First-principles data

According to DFT (PBEsol), tetragonal Ca2La4As3N2 (space group #139) has a mean density of states in a window of roughly ±0.4 eV centred on EF of 0.233 states/eV per atom. At the hybrid DFT (HSE06) level, Ga substituting for Cu in L11 PtCu (space group R-3m) (1 in 16) shows a mean density of states in a window of roughly ±0.4 eV centred on EF of 0.350 states/eV per atom. According to DFT (r2SCAN), a neutral H interstitial in Ba3SrMg4 (space group P4/mmm) (32-atom cell) has a mean density of states in a window of roughly ±0.4 eV centred on EF of 0.890 states/eV per atom. According to PBEsol+SOC, In substituting for Ga (2-fold site) in FeGa5 (space group I4/mcm) (1 in 20) has a mean density of states in a window of roughly ±0.4 eV centred on EF of 0.619 states/eV per atom and a maximum magnitude of the site-projected orbital moment of 0.054 μB. According to DFT (PBEsol), hexagonal nickel chloride (space group #186) has a maximum spin magnetic moment on a single atom of 1.424 μB. In experiments on NiCl2 (CdCl2 type, R-3m), the ordered moment is 2.11 μB (for Ni). At the DFT (r2SCAN) level, tetragonal MnAu3 (space group #139) shows a mean density of states in a window of roughly ±0.2 eV centred on EF of 0.350 states/eV per atom, a mean Fermi velocity ⟨vF⟩ of 9.050 10⁵ m/s, a spin polarization around the Fermi energy of -21.63 %, a G_Hill of 29.24 GPa, a Young's modulus E in the Hill approximation of 81.96 GPa and a C11 of 159.4 GPa. At the HISS level, the (100) facet of tetragonal Mn2Fe5Al (space group #139) (7.7 Å thin film) shows a magnetic moment of 2.70 μ_B/atom. According to DFT (r2SCAN), trigonal Hf2ZrS4Te2 (space group #156) has a mean density of states in a window of roughly ±0.4 eV centred on EF of 0.202 states/eV per atom. According to hybrid DFT (HSE06), monoclinic Al2Ge2O7 (space group #15) has a calculated band gap Eg of 5.61 eV. According to DFT (r2SCAN), W8Ru6CoNi (space group Cmmm) has a volume per atom of 14.4 Å3/atom. According to rVV10, monoclinic ZrTeS4 (space group #12) has a formation energy of -0.86 eV per atom. At the r2SCAN+D3(BJ) level, orthorhombic TeSO4 (space group #46) (remark: doubtful: it includes the strain energy of another functional's geometry) shows a formation energy of -1.11 eV per atom.